Simulation summary

Formula	Space group	System	Method	Remark	Energy of substitution [eV]
Mg<sub>2</sub>ZrPt<sub>9</sub>	P4/mmm	substitutional Pd impurity at the Pt site (site 1 of 4), 1 of 18 replaced	MACE-MPA-0 (machine-learned potential)	-	0.3
Mo3Al2C	P4132	Ni substituting for Al, 1 in 8	DFT (r2SCAN)	-	-0.7
1T-TiS<sub>2</sub>	-	substitutional Si impurity at the S site, 1 of 18 replaced	r2SCAN+rVV10	-	3.8
Ti<sub>6</sub>PtSn<sub>2</sub>	P-62m	substitutional Cd impurity at the Sn site, 1 of 6 replaced	SCAN	doubtful: it includes the strain energy of another functional's geometry	1.5
Ga<sub>3</sub>N<sub>2</sub>As	P6<sub>3</sub>mc	substitutional Si impurity at the Ga site (next to 4 N), 1 of 24 replaced	PET-OMat-S (machine-learned potential)	-	0.3
CdZn5S2Se4	P3m1	P substituting for Se (site 1 of 4), 1 in 12	hybrid DFT (HSE06)	doubtful: it includes the strain energy of another functional's geometry	2.6
Ti2AlN	P63/mmc	Cr substituting for Ti, 1 in 16	PET-OMat-S (machine-learned potential)	-	1.7
Rh<sub>2</sub>CuSi	P4/mmm	substitutional In impurity at the Si site, 1 of 8 replaced	r2SCAN+SOC	doubtful: it includes the strain energy of another functional's geometry	2.0